{"formula": "CaGa2", "sg": "Imma", "xc": "r2SCAN meta-GGA", "Fermi-level DOS projected onto Ca 3d orbitals (per eV per Ca atom)": 0.24, "Fermi-level DOS projected onto Ga 4s orbitals (per eV per Ga atom)": 0.054, "Fermi-level DOS projected onto Ga 4p orbitals (per eV per Ga atom)": 0.18}
{"formula": "In₄PtIrSr₂", "sg": "Amm2", "xc": "r2SCAN meta-GGA", "Fermi-level DOS projected onto Sr 4d orbitals (per eV per Sr atom)": 0.29, "Fermi-level DOS projected onto Ir 5d orbitals (per eV per Ir atom)": 0.52, "Fermi-level DOS projected onto Pt 5d orbitals (per eV per Pt atom)": 0.16, "Fermi-level DOS projected onto In 5s orbitals (per eV per In atom)": 0.048, "Fermi-level DOS projected onto In 5p orbitals (per eV per In atom)": 0.40}
{"formula": "manganese antimonate", "sg": "C2/m", "xc": "r²SCAN+U", "Fermi-level DOS projected onto Mn 3d orbitals (per eV per Mn atom)": 0.58, "Fermi-level DOS projected onto Sb 5s orbitals (per eV per Sb atom)": 0.017, "Fermi-level DOS projected onto Sb 5p orbitals (per eV per Sb atom)": 0.007, "Fermi-level DOS projected onto O 2p orbitals (per eV per O atom)": 0.064}
{"formula": "Zn₁₂Tm", "sg": "I4/mmm", "xc": "r2SCAN meta-GGA", "Fermi-level DOS projected onto Tm 5d orbitals (per eV per Tm atom)": 0.51, "Fermi-level DOS projected onto Zn 3d orbitals (per eV per Zn atom)": 0.005}
{"formula": "PdMnZr₂", "sg": "P4/mmm", "xc": "r2SCAN meta-GGA", "Fermi-level DOS projected onto Zr 4d orbitals (per eV per Zr atom)": 0.71, "Fermi-level DOS projected onto Mn 3d orbitals (per eV per Mn atom)": 0.30, "Fermi-level DOS projected onto Pd 4d orbitals (per eV per Pd atom)": 0.18}
{"formula": "AlCu₁₄Si", "sg": "Amm2", "xc": "r2SCAN meta-GGA", "Fermi-level DOS projected onto Cu 3d orbitals (per eV per Cu atom)": 0.10, "Fermi-level DOS projected onto Al 3p orbitals (per eV per Al atom)": 0.33, "Fermi-level DOS projected onto Si 3p orbitals (per eV per Si atom)": 0.37}
{"formula": "Mg3IrPt2In3", "sg": "P-62m", "xc": "r2SCAN meta-GGA", "Fermi-level DOS projected onto Ir 5d orbitals (per eV per Ir atom)": 0.69, "Fermi-level DOS projected onto Pt 5d orbitals (per eV per Pt atom)": 0.17, "Fermi-level DOS projected onto In 5s orbitals (per eV per In atom)": 0.073, "Fermi-level DOS projected onto In 5p orbitals (per eV per In atom)": 0.40}
{"formula": "La8CoGa2", "sg": "C2/m", "xc": "r2SCAN meta-GGA", "Fermi-level DOS projected onto La 5d orbitals (per eV per La atom)": 0.77, "Fermi-level DOS projected onto La 4f orbitals (per eV per La atom)": 0.092, "Fermi-level DOS projected onto Co 3d orbitals (per eV per Co atom)": 0.46, "Fermi-level DOS projected onto Ga 4s orbitals (per eV per Ga atom)": 0.021, "Fermi-level DOS projected onto Ga 4p orbitals (per eV per Ga atom)": 0.24}
{"formula": "antiperovskite PdCo₃N", "xc": "r2SCAN meta-GGA", "Fermi-level DOS projected onto Co 3d orbitals (per eV per Co atom)": 0.99, "Fermi-level DOS projected onto Pd 4d orbitals (per eV per Pd atom)": 0.59, "Fermi-level DOS projected onto N 2p orbitals (per eV per N atom)": 0.12}
{"formula": "Sn₄As₆P", "sg": "Cc", "xc": "r²SCAN+rVV10", "Fermi-level DOS projected onto Sn 5s orbitals (per eV per Sn atom)": 0.14, "Fermi-level DOS projected onto Sn 5p orbitals (per eV per Sn atom)": 0.17, "Fermi-level DOS projected onto As 4s orbitals (per eV per As atom)": 0.042, "Fermi-level DOS projected onto As 4p orbitals (per eV per As atom)": 0.22, "Fermi-level DOS projected onto P 3p orbitals (per eV per P atom)": 0.041}
{"formula": "InPtRh₂Sc₄", "sg": "R3̄m", "xc": "r2SCAN meta-GGA", "Fermi-level DOS projected onto Sc 3d orbitals (per eV per Sc atom)": 0.42, "Fermi-level DOS projected onto Rh 4d orbitals (per eV per Rh atom)": 0.63, "Fermi-level DOS projected onto Pt 5d orbitals (per eV per Pt atom)": 0.28, "Fermi-level DOS projected onto In 5s orbitals (per eV per In atom)": 0.070, "Fermi-level DOS projected onto In 5p orbitals (per eV per In atom)": 0.53}
{"formula": "InZn₃Zr₄", "sg": "P4/mmm", "xc": "r2SCAN meta-GGA", "Fermi-level DOS projected onto Zr 4d orbitals (per eV per Zr atom)": 0.77, "Fermi-level DOS projected onto Zn 3d orbitals (per eV per Zn atom)": 0.009, "Fermi-level DOS projected onto In 5s orbitals (per eV per In atom)": 0.026, "Fermi-level DOS projected onto In 5p orbitals (per eV per In atom)": 0.094}